We ran GGA-PBEsol on the (0 1 0) facet of orthorhombic Nb5Cr (Cmmm) (20.0 Å thick layer) and found that its electronic density of states near the Fermi level (within about 0.2 eV) is 1.208 states/eV per atom.

We ran r²SCAN on the Bi_Ta defect in beta-Ta2N (site fraction 1/18) and found that its unit-cell parameter a is 5.343 angstrom, its lattice parameter c is 4.950 angstrom, its mean dopant-site bond length (CN = 3) is 2.459 angstrom and its relative change in volume per atom is 2.522 %.

When Hg4N2ICl (P63/mmc) is calculated with r²SCAN, the average electron effective mass is 0.26 m0.

When the V_P^× defect (site 4 of 5) in monoclinic InGaAl3P5 (Cm) (30-atom supercell, referenced to the pure elements) is calculated with mBEEF (remark: doubtful: it includes the strain energy of another functional's geometry), the energy of formation is 4.86 eV.

We ran HSE on cubic GdPd2In (Fm-3m) and found that its magnetization M is 1.83 μ_B/atom.

When the (1 0 0) facet of orthorhombic ordered Mg0.5Hg0.5Te (Pmn21) (6.9 Å thick layer) is calculated with SCAN+rVV10 (remark: doubtful: it includes the strain energy of another functional's geometry), the specific surface energy is 0.35 J m⁻².

We ran GGA-PBEsol on monoclinic BaLaPd2P2 (C2/m) and found that its volume per atom is 21.9 Å^3/atom.

When the V_Mn^× defect in cotunnite-type MnF2 (24 atoms per supercell) is calculated with r²SCAN (remark: not the ground state), the average outward displacement of the defect's nearest neighbors is 0.183 angstrom and the largest host-atom relaxation distance is 1.313 angstrom.

When the V_As^× defect (site 6 of 6) in monoclinic Ga7As6Sb (Cm) (42-atom supercell, referenced to the pure elements) is calculated with GGA-PBEsol, the energy of formation is 3.10 eV.

When Rb2KNb3O9 (P3m1) is calculated with GGA-PBEsol, the Hill-averaged shear modulus GH is 36.39 GPa, the Hill Young's modulus EH is 98.58 GPa, the maximum zone-centre vibrational frequency of the computational cell is 849.9 cm⁻¹, the KNbO3–RbNbO3 mixing energy (R3m endmembers as reference) is 1.660 meV per atom, the polycrystalline Poisson's ratio ν (Hill average) is 0.354 and the longitudinal wave speed cL in a polycrystal is 5.520 km s⁻¹.

We ran GGA-PBEsol on the Fe_Co defect in monoclinic LaRh2CoB (P2/m) (site fraction 1/6) and found that its energy of substitution is 0.42 eV.

We ran PET-OMat-S (machine-learned potential) on orthorhombic Ba4Ag3Al (Pmm2) and found that its bulk modulus is 20 GPa.

We ran GGA-PBEsol on the (0 1 0) facet of orthorhombic Ru2AgCu3 (Amm2) (3.8 Å thick layer) and found that its avg. NN distance rNN is 2.399 angstrom, its separation of the film's two opposite outermost atomic planes is 2.891 angstrom and its minimum atomic pair distance r_min is 2.131 angstrom.

We ran GGA-PBEsol on triclinic AgZnPS3O (P1) and found that its volumetric mass density is 3.811 g/cm^3, its avg. NN distance rNN is 1.958 angstrom, its unit-cell parameter a is 5.487 angstrom, its length of lattice vector b is 5.713 angstrom, its lattice parameter c is 5.759 angstrom and its average O nearest-neighbor distance is 1.546 angstrom.

We ran HSE on tetragonal Cs2VF4 (I4/mmm) (remark: not the ground state) and found that its volume per atom is 19.6 Å^3/atom.

We ran r²SCAN on the (1 0 0) facet of tetragonal Ba2CrO3F (P4/nmm) (3.9 Å thick layer) and found that its theoretical bandgap energy is 1.29 eV.